Task: estimate the DFT (r2SCAN) result for B2 MnPd (space group Pm3̄m) (under biaxial strain of +2% in the (110) plane) (remark: not the ground state).
Answer: magnetic moment 2.30 μB per atom

Q: What does DFT (r2SCAN) give for K₂AlGaS₄ (potassium aluminum gallium sulfide) (space group C2)?
A: The formation energy is -1.36 eV per atom.

Q: What does hybrid DFT (HSE06) give for WMoRhAl9 (space group P312) (remark: doubtful: it includes the strain energy of another functional's geometry)?
A: The formation energy is -0.30 eV per atom.

Task: estimate the PBEsol+D3 result for SrCu₂Te₂ (strontium copper telluride) (space group I4/mmm).
Answer: formation energy -0.55 eV per atom